DFT results

silicon dangling bond with two Si neighbors and one O neighbor, near the interface between Si(001) and HfO2, 0.4 Å into the Si from interface 1, the upper (001) face of Si against HfO2, total charge 0, reaction: Si-H + HF → Si-F + H2; HISS (remark: one path at one site in one model; not checked against measurements); initial state (IS) energy with the noninteracting neutral passivated defect and HF gas molecule as the reference: 0.24 eV; saddle-point energy measured from the neutral passivated site and a gas-phase HF molecule at infinite separation: 1.02 eV; relative energy of the final state (zero = neutral passivated site alone + HF gas): -0.84 eV; reaction energy for infinitely separated reactants and products: -1.12 eV
near-interface Si dangling bond with three N back-bonds at Si3N4 on both polar faces of Al0.25Ga0.75N, 1.0 Å into the amorphous Si3N4 from interface 2, the N face, (000-1), of Al0.25Ga0.75N against Si3N4, total charge 0, reaction: Si-H + HF → Si-F + H2; r²SCAN+rVV10 (remark: one path at one site in one model; not checked against measurements); initial state (IS) energy with the noninteracting neutral passivated defect and HF gas molecule as the reference: -0.70 eV; saddle-point energy measured from the neutral passivated site and a gas-phase HF molecule at infinite separation: 1.19 eV; relative energy of the final state (zero = neutral passivated site alone + HF gas): -0.55 eV; reaction energy for infinitely separated reactants and products: -1.53 eV
Ga DB (As_2O back-bonded) near Al2O3/In0.5Ga0.5As(001) with cation termination, 0.5 Å into the In0.5Ga0.5As from interface 1, the upper cation-terminated (001) face of In0.5Ga0.5As against Al2O3, total charge 0, reaction: Ga-H + HF → Ga-F + H2; HISS (remark: one path at one site in one model; not checked against measurements); initial state (IS) energy with the noninteracting neutral passivated defect and HF gas molecule as the reference: -0.21 eV; saddle-point energy measured from the neutral passivated site and a gas-phase HF molecule at infinite separation: 0.26 eV; relative energy of the final state (zero = neutral passivated site alone + HF gas): -0.72 eV; reaction energy for infinitely separated reactants and products: -0.77 eV